DFT results

Al3 Hf2 Zn1 in R-3m
functional: PBEsol
density of states within about 0.2 eV of the Fermi level: 0.419 states/eV per atom